Calculated properties

CoPd (P-6m2, #187), (11-20) facet, 6.6 Å thick; HSE06 (remark: doubtful: the cells may be in different spin or electronic states, so their differences needn't come from the stated change); DOS within ~0.2 eV of EF 0.214 states/eV per atom; spin polarization near EF 29.06 %
BiSbS2I2 (Pmn2_1, #31); PET-OMat-S+D3(BJ) (machine-learned potential); GH 10.86 GPa; Young's modulus E in the Hill approximation 27.91 GPa; Poisson's ratio (Hill) 0.285
MnN4H8Cl2 (C2/m, #12), neutral Mn_Cl center, simulation box of 30 atoms; optB86b-vdW+U; net spin magnetic moment per cell 14 Bohr magnetons; maximum spin magnetic moment on a single atom 4.618 Bohr magnetons
K2TaNbO6 (Imm2, #44), neutral V_O center (site 2 of 3), simulation box of 30 atoms; HSE06; calculated max. energy gap near EF 2.935 eV; calculated energy of the lowest unoccupied state relative to the highest occupied state 0.000 eV; vs observed: undoped KTa0.5Nb0.5O3 (alloy): band gap 3.6 eV
NbW3S7Se (Cm), sheet, 1 layer; vdW-DF-C09 (remark: doubtful); work function φ 5.84 eV
Mg3ZnSi2O8 (P-3m1, #164), Ga_Si center, on 1 of 6 sublattice sites; r2SCAN; substitution energy 5.66 eV
La3NiSi3 (Imm2); SevenNet-l3i5 (machine-learned potential); V/N 23.6 Å³ per atom
RbMgCrF6 (P312, #149); r2SCAN+rVV10; maximum spin magnetic moment on a single atom 2.551 Bohr magnetons
Hf3Pd3BiSb2 (P-62m, #189); r2SCAN; V/N 20.0 Å³ per atom
ZnAl2Se4 (I4_1/amd, #141), Te_Se center, on 1 of 32 sublattice sites; PBEsol; substitution energy 0.97 eV
CsRbCd2Sb2 (P4mm, #99), Li_Cd center, on 1 of 8 sublattice sites; PBEsol; DOS within ~0.4 eV of EF 0.254 states/eV per atom
Ti3Ir (Fm-3m), (110) surface, 4.4 Å film; r2SCAN+SOC; DOS within ~0.2 eV of EF 1.677 states/eV per atom
Zn3SSe2 (I-4m2), (100) surface, 3.9 Å film; HISS+SOC; E_vac − E_CBM 2.87 eV
UCoAl (P-62m, #189), (10-10) facet, 22.3 Å thick; PBEsol; work function φ 3.21 eV
RbK2SbBr6 (R3, #146), neutral V_K center (site 1 of 2), simulation box of 40 atoms; r2SCANh (remark: doubtful: the run may have ended in a false, metastable or unconverged electronic or spin state); calculated max. energy gap near EF 3.365 eV; calculated energy of the lowest unoccupied state relative to the highest occupied state 0.344 eV; maximum spin magnetic moment on a single atom 0.058 Bohr magnetons
K4CuAgSbBi (Cm, #8); PET-OMAD-S (machine-learned potential); bulk modulus B0 17 GPa
Zr4NbZn5 (P4/mmm, #123), (110) facet, 4.8 Å thick; HSE06; work function φ 4.32 eV
Y12In3Al (P4/mmm, #123), Sn_In center (site 2 of 2), on 1 of 6 sublattice sites; r2SCAN; substitution energy -0.47 eV
Nb3VGa2C2 (P3m1, #156), Al_Ga center (next to 6 Ga, 3 Nb and 3 V), on 1 of 8 sublattice sites; r2SCAN; substitution energy 0.11 eV
Au2Cu3InSn6 (P-3m1, #164); r2SCAN; lattice constant a 4.321 Å; lattice constant c 16.00 Å
Al8As7Sb (Pmm2, #25), Si_Al center (site 6 of 6), on 1 of 16 sublattice sites; PBEsol (remark: doubtful); substitution energy 1.51 eV
RaCaScSbO6 (F-43m, #216); revTPSS; V/N 13.8 Å³ per atom
Ga3Al2N4P (Cm), Pb substituting for Ga (next to 4 N), 1 in 9; LDA (remark: doubtful: it includes the strain energy of another functional's geometry); substitution energy 3.46 eV
Cd4HgSeTe4 (Imm2, #44); PET-MAD-S 1.6 (machine-learned potential); V/N 34.0 Å³ per atom
Ba2PbB6O12 (R-3, #148), neutral V_Ba center, simulation box of 42 atoms; r2SCAN; calculated energy of the lowest unoccupied state relative to the highest occupied state 2.124 eV
SrCo4Ge6 (I-42m, #121); SevenNet-0 (machine-learned potential); frequency of the lowest Γ-point optical mode (negative values denote imaginary frequencies) 48.33 cm-1
MgZr2 (C2/m, #12), Hf_Zr center, on 1 of 24 sublattice sites; BEEF-vdW (remark: doubtful: it includes the strain energy of another functional's geometry); substitution energy 0.02 eV
Ti7C2N5 (R-3m), O substituting for N (site 2 of 3), 6.67% O; PBEsol+U; DOS within ~0.4 eV of EF 0.328 states/eV per atom
CaIrO4 (P21/c), (010) surface, 10.3 Å film; r2SCAN; E_vac − E_CBM 4.97 eV
TlSnCl3 (R-3, #148), neutral V_Tl center, simulation box of 30 atoms; rVV10; net spin magnetic moment per cell 0.999 Bohr magnetons; maximum spin magnetic moment on a single atom 0.214 Bohr magnetons
SrMg6La5, slab model of the (001) surface, around 8 Å thick, {110} surface in the parent cubic setting, substitutional Lu on the outermost La sites; PBEsol; average nearest-neighbour interatomic distance 3.251 Å; thickness excluding van der Waals radii 5.486 Å; distance from a substituent to the closest unsubstituted atom of the slab 3.133 Å
Mg4Ir2GeSi (P-6m2, #187), (11-20) facet, 6.3 Å thick; r2SCAN (remark: doubtful); DOS within ~0.2 eV of EF 0.476 states/eV per atom